Simulation summary

a 5-layer stack of WSe2 in AbA BcB AbA BaB AbA stacking, sites lettered from the bottom, anions in capitals by HSE06 on r²SCAN+rVV10 geometries (remark: not checked against measurements) => change in average atomic-site electrostatic potential from layer 1 to layer 2 (numbered from the bottom up) -35.8 mV, change in average atomic-site electrostatic potential from layer 2 to layer 3 (numbered from the bottom up) 44.2 mV, change in average atomic-site electrostatic potential from layer 3 to layer 4 (numbered from the bottom up) 0.2 mV, change in average atomic-site electrostatic potential from layer 4 to layer 5 (numbered from the bottom up) -7.5 mV